Crystal  Symmetry  Case  Theory  Surface energy [J/m^2]
barium metatitanate(031) surface  Amm2  -  r²SCAN+rVV10  1.43
NiAs-type ZrTe  P63/mmc  (10-10) surface  r2SCAN  0.81
cubic barium zirconium oxide(100) surface  -  -  r²SCAN+rVV10  1.37
ZrTaC(201) surface  C2/m  -  r2SCAN  2.34